With HSE03, we obtain for trigonal ordered In$_{0.5}$Ga$_{0.5}$Sb$_{0.5}$P$_{1.5}$ in P3m1 a calculated band gap of 0.00 eV. Calculations on zinc-blende InP in F-43m (+0.75% biaxial strain in the (111) plane) with PBEsol+D3(BJ) yield a calculated band gap of 0.62 eV. In the lab, unstrained InP (zincblende, F-43m) shows a band gap of 1.34 eV (298 K, direct).